Br2EuH2O2Pb [Cm, no. 8] / r²SCAN / 6s-projected electron count per Pb site in the occupied bands: 1.8 / barycentre of the filled part of the Pb 6s band referenced to the valence band edge Ev: -9.08 eV / 6p-projected electron count per Pb site in the occupied bands: 1.0 / barycentre of the filled part of the Pb 6p band referenced to the valence band edge Ev: -6.00 eV / 5d-projected electron count per Eu site in the occupied bands: 0.9 / barycentre of the filled part of the Eu 5d band referenced to the valence band edge Ev: -5.72 eV